wz-Al0.67Sc0.33N:Zn,Ti with 8.33% Zn and 8.33% Ti as percentages of all cation sites (0 GPa, Al24Sc16Ti4Zn4N48 quasirandom supercell, single configuration) was studied in r2SCAN+rVV10 (remark: this method missed its lab check; functionals disagree widely), where its k_t² equals 28.4 %.

Within HSE06 on r2SCAN geometries, an O atom (bonded to 4 Zn; 3.00 Å from the defect) at an O vacancy (charge 0; the missing O was bonded to 4 Zn; nearest metals Zn at 1.5 Å, Zn at 1.7 Å, Zn at 2.0 Å, Zn at 2.1 Å and Zn at 2.8 Å) in amorphous gallium zinc oxide with an atomic Ga:Zn ratio of 1:5 (remark: such values missed their lab check; a learned potential made the glass) is found to have a ¹⁷O NMR quadrupolar coupling parameter C_Q of 2.44 MHz.